DFT results

[r2SCAN] Br3ClPbSr (Pmm2): Γ-point frequency of the computational cell's topmost phonon branch = 173.5 cm-1
[HSE06] BaCuLaS2Te (Cmcm): Γ-point frequency of the computational cell's topmost phonon branch = 262.9 cm-1
[r2SCAN] AgBr (silver bromide) (P42/mnm): Γ-point frequency of the computational cell's topmost phonon branch = 155.5 cm-1
[r2SCAN] CaF4Pb (P4/mmm): Γ-point frequency of the computational cell's topmost phonon branch = 371.1 cm-1, energy of mixing ΔE_mix (reference states: CaF2 and PbF2, both in space group Fm-3m) = 21.14 meV atom⁻¹
[PBEsol] Cu4OSe (P-43m): Γ-point frequency of the computational cell's topmost phonon branch = 604.3 cm-1
[PBEsol] Cs2H2Pt (I4/mmm): Γ-point frequency of the computational cell's topmost phonon branch = 1973 cm-1
[r2SCAN+D3(BJ)] S4SbY (P2/m): Γ-point frequency of the computational cell's topmost phonon branch = 319.5 cm-1
[HSE06] Ag4In4Ti3Zr (P-43m): Γ-point frequency of the computational cell's topmost phonon branch = 214.7 cm-1, energy of mixing ΔE_mix (reference states: ZrAgIn and TiAgIn, both in space group F-43m) = 8.469 meV atom⁻¹
[r2SCAN] MgZnSSe (Cc): Γ-point frequency of the computational cell's topmost phonon branch = 345.4 cm-1, energy of mixing ΔE_mix (reference states: Mg2SSe and Zn2SSe, both in space group I-42d) = 10.84 meV atom⁻¹
[PBEsol] Ba2CaSSe3Sn (Pm): Γ-point frequency of the computational cell's topmost phonon branch = 193.1 cm-1, energy of mixing ΔE_mix (reference states: Ba2CaSnSe4 and Ba2CaSnS4, both in space group P2/m) = 3.405 meV atom⁻¹
[PBEsol] Zn2Hg2SeTe3 (Pmm2): Γ-point frequency of the computational cell's topmost phonon branch = 183.0 cm-1, polycrystalline shear modulus in the Voigt-Reuss-Hill approximation = 18.05 GPa, Young's modulus (Voigt–Reuss–Hill average) = 48.11 GPa, polycrystalline Poisson's ratio ν (Hill average) = 0.333, vL (polycrystal) = 3.213 km s⁻¹, polycrystalline transverse sound velocity = 1.609 km s⁻¹
[HSEsol] BaCu4O6Pb (C2/m): Γ-point frequency of the computational cell's topmost phonon branch = 623.2 cm-1
[HSEsol] BrCs2I5MnSr (I4mm): Γ-point frequency of the computational cell's topmost phonon branch = 171.1 cm-1, highest spin magnetic moment among all atomic sites = 4.608 μ_B
[PBEsol] AlGa3Ge2Rb4Si2 (Imm2) (remark: doubtful: differences from other cells or methods may come from unequal k-meshes, smearings or other settings): Γ-point frequency of the computational cell's topmost phonon branch = 427.6 cm-1
[PET-OMat-S (machine-learned potential)] YCoRuP2 (F222): Γ-point frequency of the computational cell's topmost phonon branch = 418.7 cm-1, energy of mixing ΔE_mix (reference states: YCo2P2 and YRu2P2, both in space group I4/mmm) = 37.09 meV atom⁻¹
[HSE06] MgZnGe2As4 (I-4): Γ-point frequency of the computational cell's topmost phonon branch = 307.9 cm-1, energy of mixing ΔE_mix (reference states: MgGeAs2 and ZnGeAs2, both in space group I-42d) = 9.949 meV atom⁻¹
[PET-OMat-S (machine-learned potential)] RbCsAg4P2 (I-4m2): Γ-point frequency of the computational cell's topmost phonon branch = 389.4 cm-1
[r2SCAN] GeO9Si3Sn (C2): Γ-point frequency of the computational cell's topmost phonon branch = 1107 cm-1, energy of mixing ΔE_mix (reference states: SnGe4O9 and SnSi4O9, both in space group C2) = -27.09 meV atom⁻¹
[r2SCAN+D4] Fr2Cs3HBr4 (Cm): Γ-point frequency of the computational cell's topmost phonon branch = 437.6 cm-1
[rev-vdW-DF2] Bi4Br2ClIS4 (Fmm2): Γ-point frequency of the computational cell's topmost phonon branch = 263.9 cm-1
[PET-OMat-S (machine-learned potential)] CuAu-I-type MnPd, under uniaxial strain of -2.25% in the [110] direction, other dimensions fixed: Γ-point frequency of the computational cell's topmost phonon branch = 215.4 cm-1, E_strained − E_unstrained = 5.233 meV atom⁻¹, uniaxial stress σ (positive in tension) = -4.897 GPa
[r2SCAN] Zn2Hg2SSe2Te (Pmm2): Γ-point frequency of the computational cell's topmost phonon branch = 248.4 cm-1, energy of mixing ΔE_mix (reference states: Hg4SSe2Te and Zn4SSe2Te, both in space group Pmm2) = 19.80 meV atom⁻¹
[PET-OMat-S (machine-learned potential)] CoSn2 (cobalt distannide) (I4/mcm): Γ-point frequency of the computational cell's topmost phonon branch = 214.2 cm-1
[MACE-MPA-0 (machine-learned potential)] AlMo2 (P-3m1): Γ-point frequency of the computational cell's topmost phonon branch = 285.6 cm-1
[PET-OMAD-S (machine-learned potential)] As3In4N (Cm): Γ-point frequency of the computational cell's topmost phonon branch = 480.2 cm-1
[r2SCAN] BaNO2Ta (P4mm): Γ-point frequency of the computational cell's topmost phonon branch = 922.8 cm-1
[HSE06+D3] HSSeY (Pm): Γ-point frequency of the computational cell's topmost phonon branch = 2673 cm-1, energy of mixing ΔE_mix (reference states: YHSe2 and YHS2, both in space group Pmn21) = 9.158 meV atom⁻¹
[PBEsol] ordered Sn0.125Ge0.125Si0.75 (Cm): Γ-point frequency of the computational cell's topmost phonon branch = 499.7 cm-1, energy of mixing ΔE_mix (reference states: SnSi3 and GeSi3, both in space group C2/m) = -0.264 meV atom⁻¹
[PET-OMAD-S+D3(BJ) (machine-learned potential)] Be2KLiP2 (C2/m): Γ-point frequency of the computational cell's topmost phonon branch = 684.4 cm-1
[r2SCAN] Sr2MgMoO6 (strontium magnesium molybdate) (Fm-3m): Γ-point frequency of the computational cell's topmost phonon branch = 843.5 cm-1
[HSE06] HgIn2Te4 (P-42m): Γ-point frequency of the computational cell's topmost phonon branch = 177.3 cm-1
[PET-OMAD-S (machine-learned potential)] Cu3As (Pm-3m): Γ-point frequency of the computational cell's topmost phonon branch = 353.0 cm-1